DFT results

ZnHfN2 in I-42d; PET-OMat-S (machine-learned potential); shear modulus (Hill average): 46.56 GPa; Young's modulus (Hill average): 125.5 GPa; energy relative to the P3m1 structure: 78.34 meV/atom; Poisson's ratio (Hill average): 0.347; longitudinal speed of sound in a polycrystal: 4.926 km/s; transverse speed of sound in a polycrystal: 2.382 km/s
Ti<sub>3</sub>Mo<sub>3</sub>Au<sub>2</sub> in #155; r2SCAN; formation energy: -0.2 eV/atom
bismuthinite (Bi2S3) in Pnma; HSE12; calculated smallest direct gap: 2.289 eV [observed: Bi2S3 (Pnma): smallest direct gap = 1.7 eV (electrodeposited film)]
tetragonal scheelite bismuth orthovanadate; r2SCAN+D3(BJ)-ATM; calculated smallest direct gap: 2.471 eV
LaFeMnSi<sub>2</sub> in #119; MACE-MPA-0 (machine-learned potential); formation energy: -0.6 eV/atom
BaZnO2 in Cmcm; PBEsol (remark: without LO-TO splitting); highest zone-center phonon: 632 cm-1
zinc-blende SiGe, +1% isotropic strain within the (111) plane; GFN1-xTB (tight binding); volume: 23 Å³/atom
Ac2YTl3Te6 in C2/m, +2% biaxial strain in the (010) plane; PBEsol (remark: without LO-TO splitting); highest zone-center phonon: 140 cm-1